First-principles data

| compound | symmetry | system | functional | result |
|---|---|---|---|---|
| In3Al2GaP6 | C2/m | - | PBEsol | lattice parameter along the a axis 6.494 Å; lattice parameter b 11.18 Å; c 6.388 Å; ρ$_{calc}$ 4.970 g/cc; mean distance to the closest neighbouring atom 2.577 Å; interaxial angle β in the conventional cell 109.6 ° |
| CsRbHCl | R3m | -0.8% biaxial strain in the (0001) plane | evGW0@r²SCAN | calculated minimum vertical band gap 6.436 eV |